LAK on r2SCAN geometries run on amorphous In-Zn-O with In:Zn = 1:3, O atom (bonded to 1 In and 3 Zn; 3.62 Å from the defect) at an O vacancy holding two H (charge +2; as one H on metal and a hydroxyl; the missing O was bonded to 1 In and 3 Zn; nearest metals Zn at 1.9 Å, Zn at 1.9 Å, In at 2.4 Å, Zn at 2.5 Å and Zn at 3.0 Å) (remark: such values missed their lab check; a learned potential made the glass) finished: C_Q(¹⁷O) = 0.98 MHz
HSE06 on r2SCAN geometries run on low-density a-InGaZnO4 (ρ = 4.75 g/cm³), O atom (bonded to 2 Ga and 1 Zn; 2.84 Å from the defect) at an O vacancy holding one H (charge -1; as H on metal; the missing O was bonded to 2 In and 1 Ga; nearest metals Ga at 1.9 Å, In at 2.0 Å, In at 3.1 Å, Zn at 3.1 Å and In at 3.8 Å) (remark: such values missed their lab check; a learned potential made the glass; it may ionize in a larger cell; metals trap two of the electrons, and in HSE06 such forms are almost never as stable as charge +1) finished: C_Q(¹⁷O) = 5.32 MHz
HSE06 on r2SCAN geometries run on amorphous phase of In-Ga-Zn-O with 1:1:4 cation stoichiometry, O atom (bonded to 1 Ga and 3 Zn; 3.97 Å from the defect) at an O vacancy holding one H (charge +1; as H on metal; the missing O was bonded to 4 Zn; nearest metals Zn at 1.9 Å, Zn at 2.1 Å, Zn at 2.4 Å, Zn at 2.8 Å and Zn at 2.9 Å) (remark: such values missed their lab check; a learned potential made the glass) finished: C_Q(¹⁷O) = -1.44 MHz
LAK on r2SCAN geometries run on amorphous phase of In-Ga-Zn-O with 2:1:1 cation stoichiometry, O atom (bonded to 1 In and 3 Zn; 3.12 Å from the defect) (the higher in coupling of 2 such) at interstitial H (charge -1; as H on metal; nearest metals Zn at 1.6 Å, In at 2.1 Å, Ga at 2.7 Å, Zn at 2.8 Å and In at 3.2 Å) (remark: such values missed their lab check; a learned potential made the glass; usually not the lowest form at this charge) finished: C_Q(¹⁷O) = 1.85 MHz
LAK on r2SCAN geometries run on amorphous Ga-Zn-O with Ga:Zn = 1:5, O atom (of a hydroxyl; neighbours Ga at 1.91 Å (which has 4 O), Zn at 2.02 Å (4 O), Zn at 2.21 Å (4 O); H at 1.015 Å; 1.01 Å from the defect) at interstitial H (charge -1; as a hydroxyl; nearest metals Zn at 2.2 Å, Ga at 2.3 Å, Zn at 2.5 Å, Zn at 2.6 Å and Zn at 2.7 Å) (remark: such values missed their lab check; a learned potential made the glass; metals trap two of the electrons, and in HSE06 such forms are almost never as stable as charge +1; includes a lasting rearrangement of the glass; the sign means little, as η is near 1) finished: C_Q(¹⁷O) = -4.63 MHz, EFG asymmetry parameter η = 1
r2SCAN run on amorphous Ga-Zn-O with Ga:Zn = 5:1, O atom (bonded to 3 Ga; to 4 Ga without the defect; 2.26 Å from the defect) at an O vacancy holding two H (charge 0; as two H on metals; the missing O was bonded to 2 Ga and 2 Zn; nearest metals Zn at 1.8 Å, Ga at 2.0 Å, Ga at 2.1 Å, Zn at 2.3 Å and Ga at 3.3 Å) (remark: such values missed their lab check; a learned potential made the glass) finished: C_Q(¹⁷O) = 5.30 MHz, EFG asymmetry parameter η = 0.34
LAK on r2SCAN geometries run on amorphous In-Ga-O with In:Ga = 1:1, O atom (bonded to 1 In and 2 Ga; 2.75 Å from the defect) at interstitial H (charge -1; as H on metal; nearest metals Ga at 1.7 Å, Ga at 2.2 Å, In at 2.3 Å, In at 2.9 Å and Ga at 3.1 Å) (remark: such values missed their lab check; a learned potential made the glass; usually not the lowest form at this charge; includes a lasting rearrangement of the glass) finished: C_Q(¹⁷O) = 5.15 MHz
HSE06 on r2SCAN geometries run on amorphous phase of In-Ga-Zn-O with 1:3:6 cation stoichiometry, O atom (of a hydroxyl; neighbours Zn at 1.94 Å (which has 4 O), Zn at 2.07 Å (3 O), Ga at 2.34 Å (5 O); H at 0.979 Å; 0.98 Å from the defect) at interstitial H (charge -1; as a hydroxyl; nearest metals Zn at 2.4 Å, Zn at 2.5 Å, Ga at 2.8 Å, Ga at 2.9 Å and Zn at 2.9 Å) (remark: such values missed their lab check; a learned potential made the glass; it may ionize in a larger cell; metals trap two of the electrons, and in HSE06 such forms are almost never as stable as charge +1) finished: C_Q(¹⁷O) = -5.32 MHz, EFG asymmetry parameter η = 0.52